Computed values

Mg2O4Zr(110) surface [Imma, orthorhombic] by r²SCAN -> ionisation energy 5.80 eV
Ba6Ga4O15Y2(101) surface [P2/c, monoclinic] by r²SCAN -> ionisation energy 4.16 eV